Simulation summary

compound	symmetry	system	theory	remark	result
bct Sn	I4/mmm	-	GGA-PBEsol	doubtful: the k-mesh, or the interpolation on it, may be too coarse	density of states within about 0.4 eV of the Fermi energy 0.660 states/eV per atom
NiCo2S4	I41/amd	neutral S-on-Co antisite, 28-atom cell	revTPSS	-	density of states within about 0.4 eV of the Fermi energy 0.442 states/eV per atom
TiWAl₆	P4/mmm	-	RPBE	-	density of states within about 0.4 eV of the Fermi energy 0.343 states/eV per atom
Ni₂Cu₂N	P4/mmm	Al-for-Cu substitution, 25% Al	r²SCAN	-	density of states within about 0.4 eV of the Fermi energy 0.421 states/eV per atom
MoAl₅	P6₃22	-	GGA-PBE	-	density of states within about 0.4 eV of the Fermi energy 0.199 states/eV per atom
Co₃NiSi₈	Pm3̄m	-	WC	-	density of states within about 0.4 eV of the Fermi energy 0.281 states/eV per atom
Ta₂WMoS₈	Pmm2	neutral Ta-site vacancy (site 2 of 2), 24-atom cell	LDA	-	density of states within about 0.4 eV of the Fermi energy 0.543 states/eV per atom
FeS	-	Li-for-Fe substitution in a sheet, 25% Li	LDA	-	density of states within about 0.4 eV of the Fermi energy 0.716 states/eV per atom; degree of spin polarisation around EF 1.24 %; total magnetic moment per cell 1.564 μ_B; largest local spin magnetic moment μ_spin 0.719 μ_B